DFT results

Ge(100)-(2×1), with one SH and one H on each dimer, and every SH on the same side of the row, surface S atom (bonded to Ge, and to Hf of the adsorbate; accepting an H bond from S; 0.1 Å below the adsorbate-free surface's top heavy atom) beside the adsorbed product of the step S-H* + Hf(NMe2)4 → S-Hf(NMe2)3* + HNMe2, coverage 0.78 per nm² / r²SCAN on r²SCAN+rVV10 geometries (remark: the product may have lower forms) / ground-state Bader charge of S -0.99 e / atoms-in-molecules (AIM) charge on S with the core vacancy present and its charge counted -0.61 e
monoclinic HfO2 (P21/c), Mg on Hf's site next to S on O's site, charge +2, on the O site with 3 Hf at 2.04 to 2.14 Å, atom: S with 2 O at 1.57 to 1.62 Å, 1 Mg at 2.34 Å and 2 Hf at 2.64 to 3.31 Å, part of the defect / r2SCAN / ground-state Bader charge of S 1.16 e
vanadium disilicide (P6222), migration of the S interstitial, kick-out of Si by S, rate-limiting saddle for 3D diffusion, S coordinated by 2 V + 3 Si / r2SCAN / q_Bader(S) -1.68 e / QTAIM atomic basin volume of S 15.4 Å3
WSi2 (I4/mmm), interstitial S, most stable site, S next to 6 Si and 2 W / r2SCAN / q_Bader(S) -1.66 e / QTAIM atomic basin volume of S 14.5 Å3
clean Cu2O(111) surface, S atom (in CH3O3S; bonded to 3 O and C; accepting an H bond from O) of reacted MeSO3H (split into CH3O3S (on Cu) and H (on O)), at a coverage of 0.81/nm² / r²SCAN on r²SCAN+rVV10 geometries (remark: another termination may be more stable; the surface is metastable, as it has a lower form; includes a rearrangement of the slab; other products may be lower; less sure, as electrons probably drifted into a level that the hole pulls down) / atoms-in-molecules (AIM) charge on S with the core vacancy present and its charge counted 2.33 e / core-hole-induced increase in the adsorbate's Bader electron count (overestimates CT) 0.20
zinc-blende ZnS(110), with one H2S for each top Zn, a third of them split into SH and H, surface S atom (bonded to H and Zn, and to O of the adsorbate; donating an H bond to S; 0.2 Å below the adsorbate-free surface's top heavy atom) beside reacted atomic O (turned into OH (with H from the slab, on S)), coverage 0.82 per nm² / r²SCAN on r²SCAN+rVV10 geometries (remark: the surface is metastable, as it has a lower form; other products may be lower; less sure, as electrons probably drifted into a level that the hole pulls down) / atoms-in-molecules (AIM) charge on S with the core vacancy present and its charge counted 0.32 e
4H-silicon carbide, S(C)-As(Si) complex, 4H polytype, charge +1, on the Si site with 4 C at 1.89 to 1.90 Å and the C site with 4 Si at 1.88 to 1.90 Å, atom: S with 3 Si at 2.14 Å and 1 As at 2.67 Å, part of the defect / r2SCAN / ground-state Bader charge of S -1.50 e